Computed values

r²SCAN + T-matrix and Boltzmann transport predicts that P on Ga's site in beta-Ga2O3 (space group C2/m) (tetrahedral Ga site, charge +2, no free-carrier scattering, 1e20 defects/cm³, averaged over directions) (remark: this method missed its lab check on dopants that give free carriers; the defect's scattering is probably a little low) has a κ_L (300 K, defect IFC perturbation only) of 15.6 W m⁻¹ K⁻¹.
LAK + Landauer transport gives NiAl (CsCl structure) Σ3 (112)[11̄0] STGB containing Ru substituted for Ni (1.24 solute atoms per nm²) (remark: the same calculation in r2SCAN missed its lab check on pure metals' clean boundaries; may not be converged) a solute-induced increase in specific grain boundary resistance of 0.105 fΩ m², a specific resistance of 0.411 fΩ m², an average reflection probability R of 30.1 % and a Landauer conductance per unit area of 0.7312 ×10¹⁵ S/m².
LDA predicts that rutile TiO2 with 2 Al for Ti and 1 O vacancy in 8 formula units (lowest arrangement found, (110) film clamped to the lattice of MoO2, space group P1, the ideal rutile cell's axes a ≤ b) (remark: not checked against measurements) has a unit-cell dimension a of 4.681 angstrom, a cell parameter along the b axis of 4.690 angstrom, a lattice parameter c of 2.758 angstrom, a V/f.u. of 30.27 Å³ and a maximum angular distortion of the unit cell from 90° of 1.4 deg.
transition-state theory on r²SCAN+rVV10 gives the reaction O-H* + Ru(EtCp)2 → O-Ru(EtCp)* + EtCpH (Ru(EtCp)2 = bis(ethylcyclopentadienyl)ruthenium) at a full inhibitor layer of 3-hexyne (bound by hexyne + H* → C6H11*; 2.7 per nm²) on amorphous TiO₂ with 4.1 OH/nm² (1.46 nm² cell, gas at 10 Pa) (remark: not checked against measurements; an unconfirmed saddle; one patch of a glass that a learned potential made; with estimated vibrations) a log10(ν / s⁻¹) of the reaction out of the adsorbed state at 250 °C of 12.7 and a log10(k/s⁻¹) from the adsorbed state at 250 °C of -19.3.
HISS + one-dimensional multiphonon theory with HSE06 coupling predicts that a Re substitutional on Hf in monoclinic HfO₂ (net spin 0 μB at charge +3 and 1 μB at charge +2) (remark: the host also self-traps holes; the repulsion is overstated; such values missed their lab check badly, and real capture can be far faster) has a hole trapping cross-section at 300 K, direct multiphonon mechanism, trap charge +2 before capture of 1.2e-23 cm².
ωB97M-V//ωB97X-D3(BJ) predicts that the gas-phase dissociation Ni(EtCp)F⁻ → NiF + EtCp⁻ (remark: not checked against measurements; the double hybrid and the other functionals disagree) has a dissociation energy (T = 0 K) of 3.04 eV.
r2SCAN predicts that an In atom (neighbours O at 2.07, 2.08, 2.15, 2.18 and 2.36 Å; nearest metal Zn at 3.04 Å; 2.5 Å from the defect) at an O vacancy (charge +1; the missing O was bonded to 2 In and 1 Zn; nearest metals In at 2.0 Å, In at 2.5 Å, Zn at 2.7 Å, Ga at 3.3 Å and In at 3.6 Å) in reduced-density amorphous InGaZnO₄ (ρ = 4.75 g cm⁻³) (remark: a learned potential made the glass; this form is never the stable one in HSE06) has an atomic s spin population ρ_s in the PAW sphere of 0.001 electrons, a spin-up minus spin-down p occupancy of the atom's PAW sphere of 0.000 electrons and a l = 2 spin population in the atom's PAW augmentation sphere of 0.002 electrons.
optB88-vdW on rev-vdW-DF2 geometries gives an ordered monolayer of the carboxylic acid C13H10O2 (R-COOH → RCOO* + H*, R = biphenyl-4-yl, H* on a surface anion) on clean alpha-Al₂O₃ (0001) (3.41 molecules per nm², 2 per cell) (remark: this kind of calculation missed its lab check; such changes were mostly too negative) a coating-induced work function change Δφ from the vacuum level shift under flat-band conditions of -1.34 eV.
r²SCAN+rVV10 gives hydroxylated rutile SnO2(110), with 4.7 terminal OH and 4.7 bridging OH per nm², after replacing 2.3 OH per nm² by Cl (1.29 nm² cell) (remark: from a provisional projection; sensitive to the slab's thickness) a pre-modification mean ICOHP of the back bonds to O that survive, at surface Sn that becomes bonded to 1 added Cl of -4.54 eV and a mean ICOHP of the intact Sn–O back bonds after modification, for surface Sn bonded to 1 added Cl of -4.53 eV.
ωB97M-V//PBE0-D3(BJ) gives the gas-phase reaction Si(nPr)F3 → SiHF3 + propene (remark: not checked against measurements) a molar enthalpy of reaction, Δ_rH_m, at 298 K of 134.5 kJ mol⁻¹, a reaction Gibbs energy, Δ_rG, at T = 298 K and p = 1 bar of 86 kJ mol⁻¹, a reaction Gibbs energy, Δ_rG, at T = 500 K and p = 1 bar of 51 kJ mol⁻¹ and a reaction Gibbs energy, Δ_rG, at T = 700 K and p = 1 bar of 17 kJ mol⁻¹.
RPBE//r²SCAN+rVV10 gives the etch step *Ir + *OH + HBr(g) → *Ir-Br + H2O(g) (HBr turning OH into H2O; once the site has reacted with 1 HBr) on Ir(111), with a quarter layer of O in fcc hollows (2×2) (1.02 nm² cell) (remark: not checked against measurements; no saddle was found; the barrier from the intact adsorbed state is unknown; the reference surface relaxed to a lower form) an overall barrier height with desorption, max(E_j − E_i) for state j after state i of 0.04 eV.
transition-state theory on rev-vdW-DF2//r²SCAN+rVV10 gives the reaction Ru(EtCp)2 → C14H17Ru* + H* (by C-H scission; Ru(EtCp)2 = bis(ethylcyclopentadienyl)ruthenium) at a full inhibitor layer of hexafluoroacetylacetone (enol) (bound by Hhfac → C5HO2F6* + ½ H2; 2.7 per nm²), less one molecule per cell, on clean Cu(111) (1.48 nm² cell, gas at 10 Pa) (remark: not checked against measurements; an unconfirmed saddle; the inhibitors move aside, over an unknown barrier; with estimated vibrations) an Arrhenius activation energy of the reaction from the adsorbed state at 250 °C of 1.60 eV, a log10(k/s⁻¹) from the adsorbed state at 250 °C of -1.5, a log10 of the reverse rate constant in s⁻¹ at 250 °C of 3.3 and a log10 of the reactive uptake coefficient at 250 °C of -10.3.